First-principles data

crystal & symmetry & system & method & result \\
\hline
orthorhombic ZnSr2P2 & No. 36 & O_P center, Wyckoff position 4a (0, 0.44, 0.8) & r²SCAN+rVV10 with HSE06 band edges & unpaired electron count at charge +1 0.00; unpaired electron count at charge 0 1; unpaired electron count at charge -1 0.00 \\
monoclinic TaGaSrO5 & No. 15 & Mg_Ga center & r²SCAN with HSE06 band edges & unpaired electron count at charge +2 1; unpaired electron count at charge +1 0.00; unpaired electron count at charge 0 1; unpaired electron count at charge -1 0.00 \\